{"compound": "MoTiN2", "space_group": "P4/mmm, No. 123", "method": "PET-OMAD-S (machine-learned potential)", "bulk modulus [GPa]": 299}
{"compound": "rock-salt yttrium(III) nitride", "method": "rev-vdW-DF2", "bulk modulus [GPa]": 167}
{"compound": "alpha-quartz-type carbon dioxide", "method": "PBEsol", "bulk modulus [GPa]": 196, "lab value": "CO2 (I, Pa-3): bulk modulus 6 GPa (high-pressure phase, zero-pressure value)"}
{"compound": "Sc2GaN3", "space_group": "Immm", "system": "on the lattice of Sc2InN3", "method": "MACE-MPA-0 (machine-learned potential)", "bulk modulus [GPa]": 117}
{"compound": "HfV3Si8", "space_group": "Amm2, No. 38", "method": "PET-OMAD-S (machine-learned potential)", "bulk modulus [GPa]": 151}
{"compound": "ordered Mg0.5Cd0.5Se", "space_group": "I-42d, No. 122", "method": "PBEsol", "bulk modulus [GPa]": 49}
{"compound": "CeHf", "space_group": "R-3m, No. 166", "method": "PET-OMat-S (machine-learned potential)", "bulk modulus [GPa]": 61}
{"compound": "3C-carborundum", "method": "LDA", "bulk modulus [GPa]": 229, "lab value": "bulk modulus 220 GPa (β)"}